TaTiMo10 in #2
functional: EAM (force field)
transverse speed of sound in a polycrystal: 3.267 km/s
elastic Debye temperature: 431.7 K

In6P3As2Sb in P-4m2
functional: TM
volume: 27.7 Å³/atom

LaV2Si2C in P4/mmm
functional: r²SCAN+SOC
formation energy: -0.67 eV/atom

Mg3Cd2ZnSe6 in #156, on the lattice of Mg3Cd2ZnS6
functional: r²SCAN
mean distance to the nearest neighbour: 2.451 Å
mean distance from the Se site to its 4 nearest neighbours: 2.467 Å

Cu2GaS3 in Cm
functional: LDA
density of states within about 0.4 eV of the Fermi level: 0.496 states/eV per atom

Ga2SeTe2 in #44, at 4 GPa
functional: r²SCAN
longest distance from Te to its first shell of neighbours: 2.626 Å
change in volume: -10.56 %

sodium ozonide (NaO3) in #4
functional: HISS
remark: doubtful: it relaxed to a cell whose proportions differ from the given one's by over 8%
computed band gap: 0.00 eV

beryllia (BeO) in #136
functional: AM05
remark: without LO-TO splitting
highest zone-center phonon frequency: 966 cm-1
lab value: BeO (bromellite, P63mc): highest zone-centre phonon 1097 cm⁻¹ (Raman)

Au3Ag in #25, at 4.5 GPa
functional: GGA-PBEsol
lowest optical phonon at the zone centre (negative if imaginary): 50.76 cm⁻¹

Sr2CdO3 in Imm2, +0.8% biaxial strain in the (001) plane
functional: SevenNet-l3i5 (machine-learned potential)
lowest optical phonon at the zone centre (negative if imaginary): 87.37 cm⁻¹

IrPd2Al4 in Cmmm
functional: PET-OMat-S (machine-learned potential)
formation energy: -0.79 eV/atom

Rb3ScAl2Sb3H3 in #146
functional: GGA-PBEsol
remark: doubtful
hole mass (harmonic mean over directions): 1.068 m_e